Computed values

| Compound | Space group | System | Method | Remark | Result |
|---|---|---|---|---|---|
| Ca6AgAuIn4 | I4/mmm | - | HISS | - | theoretical band gap 0.0 eV |
| tetragonal Tl3Cd2Cl7 | I4/mmm | - | HSE06 | - | formation energy -1.2 eV atom⁻¹ |
| monoclinic Ti3Zn2CuGa6 | C2/m | - | LDA | - | mean atomic volume 14 Å³ per atom |
| ZrGeO4 | I41/a | - | HLE17 | - | theoretical band gap 4.3 eV |
| orthorhombic Ag4Al | Immm | - | LDA | - | mean atomic volume 16 Å³ per atom |
| orthorhombic ordered Cd0.5Hg0.5Te | Pmn2_1 | at 1 GPa | OFR2 | - | mean atomic volume 34 Å³ per atom |
| NbNi | P4/mmm | on the lattice of NbPt | PBEsol | - | net magnetization 0.0 μ_B/atom |
| La2Rh4NiPdB2 | I4/mmm | +1.5% uniaxial strain along [001] | PBEsol | without LO-TO splitting | ω_max(Γ) 616 cm⁻¹ |